DFT results

According to PBEsol, TaNb3C4 [Cmmm] has a shear modulus of 221 GPa and a Young's modulus of 542 GPa.
According to r2SCAN+rVV10, SnZrSi2Se6 [R3] has a shear modulus of 17 GPa and a Young's modulus of 42 GPa.
At the r2SCAN level, NbNaO2 [P6_3/mmc] shows a shear modulus of 112 GPa and a Young's modulus of 273 GPa.
According to LDA, La3Rh9SiB5 [P-62m] has a shear modulus of 101 GPa and a Young's modulus of 264 GPa.
At the r2SCAN+rVV10 level, SnTl2SiTe4 [P2_1/c] shows a shear modulus of 9 GPa and a Young's modulus of 23 GPa.
According to PBEsol, ThAl2Ba3O8 [P2_1] has a shear modulus of 45 GPa and a Young's modulus of 114 GPa.
According to r2SCAN, AlPt7Sr2As3 [I-4m2] has a shear modulus of 39 GPa and a Young's modulus of 107 GPa.
At the r2SCAN+rVV10 level, Tl3TaSe2 [R3m] shows a shear modulus of 13 GPa and a Young's modulus of 35 GPa.
At the r2SCAN+rVV10 level, Sb2O3F3 [R32] shows a shear modulus of 44 GPa and a Young's modulus of 100 GPa.
According to r2SCAN, Ir3VTaMgSb3 [Cm] has a shear modulus of 69 GPa and a Young's modulus of 182 GPa.
At the r2SCAN level, Sc6AlB8O3 [P-3m1] shows a shear modulus of 134 GPa and a Young's modulus of 327 GPa.
According to r2SCAN, Co2FeTi [Fm-3m] has a shear modulus of 104 GPa and a Young's modulus of 262 GPa.
According to r2SCAN, MgSi2B2O8 [Pnma] has a shear modulus of 73 GPa and a Young's modulus of 181 GPa.
According to r2SCAN, BeHgSe2 [I-42d] has a shear modulus of 29 GPa and a Young's modulus of 76 GPa.
According to r2SCAN, La2AcTa3O12 [Cmc21] has a shear modulus of 71 GPa and a Young's modulus of 182 GPa.
At the r2SCAN+rVV10 level, TlSbTe2 [R-3m] shows a shear modulus of 22 GPa and a Young's modulus of 54 GPa.